Task: estimate the MACE-MPA-0 (machine-learned potential) result for TaInO2 in R-3m.
Answer: elastic constant C44 35.99 GPa, Poisson's ratio (Hill average) 0.361, longitudinal speed of sound in a polycrystal 4.559 km/s, transverse speed of sound in a polycrystal 2.127 km/s and elastic Debye temperature 293.4 K

Q: What does GGA-PBEsol give for BaMgSe2 in Cm?
A: The calculated band gap is 1.83 eV.

Q: What does HSE06+BSE give for BiKO6Ti2 in Pmm2?
A: The binding energy of the lowest direct exciton is 0.895 eV, the energy of the lowest bright exciton is 4.288 eV and the refractive index at 589 nm with excitons is 2.350.

Task: estimate the PET-OMat-S (machine-learned potential) result for CrB-type ScSi (at 2.5 gigapascals) (remark: without LO-TO splitting).
Answer: highest zone-center phonon frequency 395 cm⁻¹

Q: What does r²SCAN+SOC give for Au5Y in P6/mmm (in the unit cell of YZn5)?
A: The density of states within about 0.2 eV of the Fermi level is 0.514 states/eV per atom.

Task: estimate the HSE result for AlZnZr2 in Cmmm.
Answer: density of states within about 0.2 eV of the Fermi level 0.567 states/eV per atom and mean Fermi velocity 3.895 10⁵ m/s

Q: What does HSE give for O3Sr2Zn in Pnma (remark: without LO-TO splitting)?
A: The highest zone-center phonon frequency is 533 cm⁻¹.

Task: estimate the r²SCAN result for Al2In4N5P in P3m1.
Answer: volume 15.4 Å³ per atom

Task: estimate the mBEEF result for GaSe2Y in Pm.
Answer: hole mass (harmonic mean over directions) 0.117 m_e

Task: estimate the GGA-PBEsol result for O2RbTl in R-3m.
Answer: shear modulus (Hill average) 29.99 GPa, Young's modulus (Hill average) 80.02 GPa, elastic constant C11 126.1 GPa, elastic constant C12 77.55 GPa and elastic constant C13 46.43 GPa

Q: What does DFT-LDA give for CuGaSeTe in I212121 (+2.4% biaxial strain in the (100) plane)?
A: The volume is 24.2 Å³ per atom.

Task: estimate the r²SCAN result for Cd2Be2S3Se in Amm2 (at 5 GPa).
Answer: longest distance from S to its first shell of neighbours 2.125 Å and change in volume -5.977 %

Q: What does LDA (VWN) give for B2CoNi2Sc in Cccm (remark: doubtful: it includes the strain energy of another functional's geometry)?
A: The energy of mixing from ScCo3B2 and ScNi3B2 in the P6/mmm structure is -19.45 meV/atom.

Task: estimate the AK13 result for TeZn in P63mc.
Answer: calculated band gap 2.28 eV
When TeZn (F-43m) is measured, the band gap is 2.2 eV (approximate).

Q: What does r²SCAN give for OsGaAl in I4mm?
A: The formation energy is -0.45 eV per atom.

Task: estimate the mBJ result for ordered Ba0.8Ca0.2Te in I4/mmm ((110) plane strained biaxially by +2.4%).
Answer: calculated smallest direct gap 2.283 eV

Task: estimate the MACE-MPA-0 (machine-learned potential) result for CGeNbZr in P-6m2.
Answer: formation energy -0.70 eV per atom

Task: estimate the MACE-MPA-0 (machine-learned potential) result for Ag2S3Sb2Se3 in Cm (remark: doubtful: the cell and its end members may not have kept one structure).
Answer: energy of mixing from AgSbSe3 and AgSbS3 in the Cmcm structure 9.987 meV/atom

Task: estimate the r²SCAN result for CsRbAu2Te2Se4 in C2 (+0.5% uniaxial strain along [100]) (remark: without LO-TO splitting).
Answer: highest zone-center phonon frequency 231 cm⁻¹

Q: What does MS-PBEl give for RhRuSi2Sr in I-4m2?
A: The calculated band gap is 0.00 eV.

Task: estimate the DFT-LDA result for Th2NBiO in P3m1.
Answer: formation energy -2.23 eV per atom

Task: estimate the r²SCAN result for As2BaFe4P2Sr in Amm2.
Answer: density of states within about 0.4 eV of the Fermi level 0.641 states/eV per atom, highest zone-centre vibration of the computed cell 417.5 cm⁻¹ and energy of mixing from SrFe2PAs and BaFe2PAs in the I4mm structure 10.67 meV/atom

Task: estimate the r²SCAN+SOC result for HfTe in I41md (under +2.25% shear between [110] and [001]).
Answer: energy relative to the unstrained cell 1.907 meV/atom and shear stress 1.160 GPa

Task: estimate the PET-OMAD-S (machine-learned potential) result for Zn3SnTe4 in I-42m (remark: without LO-TO splitting).
Answer: highest zone-center phonon frequency 188 cm⁻¹